Simulation summary

the O_Si defect 3.1 Å beneath the Ni-terminated (100) surface of δ-Ni₂Si (axes b < a < c, O relaxes off the site) was studied in BEEF-vdW on rescaled rev-vdW-DF2 geometries (remark: the same calculation in rev-vdW-DF2 missed its lab check on pure metals; the clean slab may be magnetic), where its substitution energy (O taken from gaseous H2O minus H2, Si returned to solid Si) equals 3.84 eV. gaseous PMe2Cl was studied in PBE0-D3(BJ), where its P-C distance (centre to ligand) equals 1.831 Å, its P-Cl distance (centre to ligand) equals 2.078 Å, its intrinsic atomic orbital charge on the central P equals 0.64 e and its Bader charge on the central P equals 1.58 e. Within PBE0-D3(BJ), the gas-phase reaction MoF5(OiPr) → MoF5 + OiPr is found to have a Mo-O distance to the leaving ligand in the reactant of 1.789 Å, a total Wiberg-Mayer bond order to the leaving ligand of 1.18, a relaxed force constant of the bond that breaks of 503 N/m, a Bader charge on the leaving ligand in the reactant of -0.27 e and an electronic dissociation energy to unrelaxed fragments of 395 kJ/mol. Within harmonic transition-state theory on rev-vdW-DF2, the loss of one H atom from adsorbed CH₃OH to the Mo(110) surface, leaving CH₃O* and H*, at a CH₂CHCH₂ precoverage of 2.7 per nm² (1.12 nm² cell) (remark: this method missed its lab check on clean surfaces' barriers; any barrier to entering the layer is left out) is found to have a log10 of the reaction probability per collision from the gas (300 °C, if the layer doesn't block it) of 0.0. Ti-doped antipolar orthorhombic Pbca ZrO₂ with 6.25% of the cation sites occupied by Ti (clamped to the polar phase's (111) plane at +2% biaxial strain, in its own lowest orientation, one quasi-random Zr30Ti2O64 cell) was studied in LDA (remark: not checked against measurements), where its energy relative to the polar Pca21 film equals 4.3 meV per formula unit. Within TASK on r²SCAN geometries, Ge:B (Fd-3m, [B] = 6.8×10²⁰ cm⁻³, 1.56% of Ge sites) (periodic array of neutral dopants, at the undoped r2SCAN lattice, no spin-orbit coupling, conduction band edge taken at L) (remark: the same calculation in HSE06 missed its lab check; the band edge that is followed isn't the host's outermost in this method) is found to have a theoretical change in the band gap on doping (between the host-like band edges) of -0.038 eV. Within RPBE, an ordered alloy with Sn substituting for 1 of 8 Ge atoms in Ge (space group Fd3̄m, #227) (neutral Ge7Sn cell of symmetry P-43m, in tension along [111], other stresses relaxed) is found to have a true tensile stress (at 1% tensile strain) of 0.97 GPa, a true tensile stress (at 2.5% tensile strain) of 2.42 GPa, a true tensile stress (at 5% tensile strain) of 4.61 GPa, a true tensile stress (at 7.5% tensile strain) of 6.47 GPa, a true tensile stress (at 10% tensile strain) of 8.00 GPa and a true tensile stress (at 12.5% tensile strain) of 9.16 GPa. gaseous Ni(CO)3⁺ (doublet, cation of: tricarbonylnickel) was studied in ωB97X-D3(BJ), where its Hirshfeld charge on the Ni atom equals 0.28 e, its least positive Hirshfeld charge on one carbonyl ligand equals 0.22 e, its most positive Hirshfeld charge on one carbonyl ligand equals 0.25 e, its Hirshfeld spin population on the Ni atom equals 0.91 and its Hirshfeld spin population on each carbonyl ligand equals 0.03. Within RPBE//rev-vdW-DF2, the reaction AlH3Cl* → AlH3* + Cl* on Ir(111) (remark: this method puts whole depositions too far uphill; a bond is so stretched that an adsorbate may be little more than its pieces) is found to have a reaction energy (each species adsorbed separately) of 1.36 eV. Within rev-vdW-DF2//r²SCAN+rVV10, BuSH adsorbed on amorphous Si2N2O with 1.7 NH2, 3.4 OH and 3.4 NH per nm² (coverage 0.85 per nm², intact) (remark: not checked against measurements; one small patch, and a learned potential made the glass; the surface is metastable, as it has a lower form) is found to have an adsorption energy (negative if bound) of -0.65 eV. The initial uptake of tricarbonyl(trimethylenemethane)ruthenium after the inhibitor acetylacetone (enol) (100 Pa; a full layer wherever it stays) on bare Ru(0001) versus amorphous Ta2O5 with 4.7 OH per nm² (precursor at 10 Pa) was studied in transition-state theory on optB88-vdW//r²SCAN+rVV10 (no better than guessing on published processes) (remark: r2SCAN+rVV10 missed its lab check on sticking probabilities; first steps on ideal surfaces, not a film's selectivity; one patch of a glass that a learned potential made; the limits are for a further step that takes 1 s or no time; the slab has a lower form; this approach missed its lab check on selectivity; uptake on Ru(0001) is rough), where its lower limit of log10 of the uptake rate on Ru(0001) over that on Ta2O5 (150 °C) equals 7.0 and its upper limit of log10 of the uptake rate on Ru(0001) over that on Ta2O5 (150 °C) equals 8.6. Within optB88-vdW//rev-vdW-DF2, the conversion of adsorbed AlH(CH₃)₂Cl and adsorbed RuCl(CO)₃ into adsorbed Ru(CH₃)Cl(CO)₃ and adsorbed AlH(CH₃)Cl on Al-terminated RuAl(100) (remark: this method puts whole depositions too far uphill) is found to have a reaction energy (each species adsorbed separately) of 0.73 eV. Within r²SCAN+rVV10, one H2 molecule in densified SiO₂ glass (at one cell's lowest site, centred 2.7 Å from the nearest atom of the undisturbed glass, closest contact H to O 2.47 Å) (remark: not checked against measurements; the glass is a bond-switching model) is found to have a solution energy (from the free gas, negative if bound) of -0.10 eV and a zero-point correction to the solution energy of 0.08 eV. Within r²SCAN+rVV10//rev-vdW-DF2, a (101̄0) slab of VSi₂ (vanadium silicide) (space group P6₂22, #180) (outer planes as cut: Si/Si2/V/Si2 at depths of 0.0/0.6/1.3/1.9 Å) (remark: not checked against measurements) is found to have a surface energy (at mid-range chemical potentials) of 2.6 J/m². An O atom (neighbours Ga at 1.82 Å (which has 3 O), Ga at 1.93 Å (5 O), Ga at 1.96 Å (6 O); 3.02 Å from the defect) at an O vacancy (charge +1; the missing O was bonded to 2 Ga; nearest metals Ga at 1.8 Å, Ga at 1.9 Å, Ga at 2.6 Å, Ga at 3.6 Å and Ga at 3.6 Å) in amorphous Ga₂O₃ was studied in HSE06 on r²SCAN geometries (remark: not checked against measurements; a learned potential made the glass; the structure isn't a minimum in HSE06; this form is never the stable one in HSE06), where its isotropic ¹⁷O hyperfine coupling equals -34.1 MHz, its principal ¹⁷O hyperfine value (smallest in size) equals -13.6 MHz, its principal ¹⁷O hyperfine value (middle in size) equals -14.2 MHz and its principal ¹⁷O hyperfine value (largest in size) equals -74.6 MHz. wurtzite-type Al₀.₇₅Sc₀.₂₅N with yttrium substituted on 16.7% of the cation sites ((0001) film at -3% biaxial strain, one quasi-random Al28Sc12Y8N48 cell) was studied in r²SCAN+rVV10, where its volume per cation site equals 24.01 Å³, its c/a ratio equals 1.614, its mean internal parameter u equals 0.3835 and its mean in-plane stress (positive if tensile) equals -7.9 GPa. A Mo atom (in Cl4Mo; bonded to 4 Cl, and to Si of the surface) of reacted MoCl5 (split into Cl4Mo (on Ni and Si) and Cl (on Si)) on clean (010) face of orthorhombic NiSi (Pnma, shortest axis b) (coverage 0.89 per nm²) was studied in r²SCAN on r²SCAN+rVV10 geometries (remark: the thin slab distorts; the surface is metastable, as it has a lower form; other products may be lower), where its Bader charge of Mo (ground state) equals 1.08 e, its Bader charge of Mo (with the core hole, counting its charge) equals 0.75 e, its local spin moment of Mo (ground state) equals 2.33 μB, its local spin moment of Mo (with the core hole) equals 1.73 μB and its adsorbate's gain of Bader electrons with the core hole (which overstates the charge transfer) equals 1.16. Within r²SCAN+rVV10, the reaction AsH3(g) → AsH2* + H* (dissociative adsorption) at the two atoms of one dimer (bare Si and bare Si) on clean Si(001)-(2×1) with one top-layer Ge neighbour that is not bonded to the reaction site, at the nearest like site (2.36 nm² cell) (remark: not checked against measurements) is found to have an adsorption energy before reaction (negative if bound) of -0.99 eV and a reaction energy (from the separated reactants to the product) of -2.50 eV. The reaction [C4H10N]* + HfCp(NMe2)3 → NMe2* + [C4H10N]Hf(C5H5)(NMe2)2 (HfCp(NMe2)3 = (cyclopentadienyl)tris(dimethylamido)hafnium) at a full inhibitor layer of butylamine (bound by BuNH2 + OH* → C4H10N* + H2O; 4.2 per nm²), less one molecule per cell, on amorphous HfO₂ with 6.7×10¹⁴ OH/cm² (1.19 nm² cell, gas at 10 Pa) was studied in transition-state theory on optB88-vdW//r²SCAN+rVV10 (remark: not checked against measurements; from a constrained structure, not a true saddle; in the adsorbed product the ligand only bridges to the surface; one patch of a glass that a learned potential made; the constraint may raise the top; with estimated vibrations), where its log10 of the net rate per site in s⁻¹, ignoring competing reactions (150 °C) equals -11.0, its log10 of the net rate per site in s⁻¹, ignoring competing reactions (250 °C) equals -10.2 and its log10 of the net rate per site in s⁻¹, ignoring competing reactions (350 °C) equals -9.7. Within RPBE//r²SCAN+rVV10, the etch reaction CuCl2(s) + HBr(g) → CuClBr(g) + HCl(g) of solid CuCl₂ (space group C2/m) (remark: only r2SCAN+rVV10 has a lab check's verdict) is found to have an overall reaction energy per atom removed of 0.30 eV. the gas-phase reaction InCl(NH2)2 → InCl(NH2) + NH2 was studied in CCSD(T)//PBE0-D3(BJ) (remark: not checked against measurements), where its bond dissociation enthalpy at 298 K equals 295.5 kJ/mol. Within scalar-relativistic MP2, an isolated pair of neutral O and Mg atoms (lowest electronic state found, relative to the separate atoms) (remark: not checked against measurements) is found to have an interaction energy (0.3 Å apart) of 1022.2 eV, an interaction energy (0.35 Å apart) of 705.6 eV, an interaction energy (0.4 Å apart) of 495.8 eV, an interaction energy (0.45 Å apart) of 354.8 eV, an interaction energy (0.5 Å apart) of 258.7 eV and an interaction energy (0.6 Å apart) of 145.6 eV. Within LC-ωPBE-D3(BJ)/SMD//B3LYP-D4, HF-mediated Si–O bond scission in the SiO₂ model cluster Si(OH)₃-OSiH₃ in water (2 further explicit waters, etchant at 1 mol/L, associative path) (remark: this method missed its lab check) is found to have a Gibbs energy of the reactant complex relative to the separated reactants (25 °C) of 22.0 kJ/mol, a Gibbs energy of the first transition state relative to the separated reactants (Si-F forms and 2 H transfers, 25 °C) of 67.0 kJ/mol, a Gibbs energy of the first intermediate relative to the separated reactants (adduct, 25 °C) of 54.1 kJ/mol, a Gibbs energy of the second intermediate relative to the separated reactants (adduct, 25 °C) of 44.6 kJ/mol and a Gibbs energy of the product complex relative to the separated reactants (25 °C) of 20.7 kJ/mol. an unsupported ultrathin film of rutile-phase GeO₂ (P42/mnm) consisting of 6 cation planes parallel to (101) (2×1 cell, with 2 HCl taken up on each face per 46 Å² cell) was studied in r²SCAN+rVV10 (remark: not checked against measurements), where its surface stress along the cell's 8.81 Å edge (positive if tensile) equals -0.47 N/m, its surface stress perpendicular to the cell's 8.81 Å edge (positive if tensile) equals 1.50 N/m and its magnitude of the shear surface stress along the cell's 8.81 Å edge equals 0.00 N/m. Within scalar-relativistic ωB97M-V, the Sc + Pt system (two neutral atoms in free space) (lowest electronic state found, relative to the separate atoms) (remark: not checked against measurements; lacks spin-orbit coupling, which matters here) is found to have an interaction energy (1.6 Å apart) of 3.590 eV, an interaction energy (1.8 Å apart) of -1.727 eV and an interaction energy (2 Å apart) of -3.508 eV. V_O + Cl near the interface of a-Al₂O₃ on bixbyite In₂O₃(001) (0.1 Å into the amorphous Al2O3 from interface 1) was studied in r2SCAN (remark: one site in one model; includes a wider rearrangement of the stack; not checked against measurements), where its binding energy (positive if bound) relative to a free Cl atom (charge +1 before and after) equals 2.44 eV. D022 Al3Hf (space group I4/mmm) was studied in r²SCAN + Boltzmann transport with electron-phonon scattering (remark: this method missed its lab check), where its phonon-limited resistivity at 295 K (along a) equals 9.09 μΩ cm, its phonon-limited resistivity at 295 K (along c) equals 9.86 μΩ cm, its phonon-limited resistivity at 295 K (from the conductivity's mean over directions) equals 9.34 μΩ cm and its electron mean free path at 295 K, as ρλ over the phonon-limited resistivity equals 16.3 nm. Within r²SCAN-D4/SMD//B3LYP-D4, Sc(OH)₂(H₂O)–NHSc(OH)₂(H₂O) + H2O (aqueous Sc–N cleavage, ScN cluster model) (3 further explicit waters, in pure water, hydrolysis) (remark: this method missed its lab check; the metal has fewer neighbors than in many solids, so may react far more easily than its film; the metal may hold too few waters; ωB97M-V's barriers on metals are below measured ones; forms with a further bridge, which can be much lower, were left out) is found to have a Gibbs energy barrier at 25 °C (largest rise from the reactants or any minimum reached first) of 44.0 kJ/mol and a log10 of the Eyring rate per bond in s⁻¹ (25 °C, in pure water) of 5.1. Within r²SCAN+rVV10//rev-vdW-DF2, CH3NCH adsorbed on Mo/N-terminated β-Mo2N(001) (remark: the same calculation in rev-vdW-DF2 missed its lab check) is found to have a formation energy (against CH4(g), NH3(g) and H2(g)) of 1.29 eV. gaseous MoCpCl(CO)2 (name: dicarbonylchloro(cyclopentadienyl)molybdenum) was studied in PBE0-D3(BJ)//ωB97X-D3(BJ) (remark: a ground state's spin is unsure), where its electronic energy of the triplet relative to the singlet equals 0.07 eV. diffusion of the interstitial H along the Σ13 (510)[001] symmetric tilt grain boundary in rock-salt TiN was studied in RPBE (remark: not checked against measurements), where its migration barrier (along [001]) equals 1.01 eV. Within PBE0-D3(BJ)/SMD//B3LYP-D4 with 12 explicit outer waters, the aqueous equilibrium [Cr(H2O)6]³⁺ + C2H7NO ⇌ [Cr(C2H7NO)(H2O)5]³⁺ + H2O (ligand, in any protonation state: ethanolamine) (remark: the same calculation in ωB97M-V/SMD missed its lab check; the method's mean absolute error on like measurements is 2.2 log units) is found to have a log10 of the binding constant at 25 °C of 2.3.